compound; symmetry; functional; wavelength of the dip in reflectivity [nm]; reflectance at the dip minimum [%]
Ca-Mg-Au-In compound Ca2Mg3Au2In; Cm; r2SCAN; 650; 58